Simulation summary

Calculations on hexagonal yttrium trichloride [P63/mmc] with the Bethe-Salpeter equation (on r²SCAN's bands) yield a lowest singlet exciton binding energy from the Bethe–Salpeter equation of 1.173 eV, an energy of the first bright exciton relative to the lowest singlet exciton of 488 meV, a total oscillator strength of the lowest bright exciton of 0.93 per nm³, an oscillator strength of the first bright exciton along its strongest polarization direction of 2.8 per nm³ and a ΔEST of 47.4 meV.
With the Bethe-Salpeter equation (on r²SCAN's bands), we obtain for GaAsCl8 [F-43m] a lowest singlet exciton binding energy from the Bethe–Salpeter equation of 0.863 eV and a ΔEST of 30.8 meV.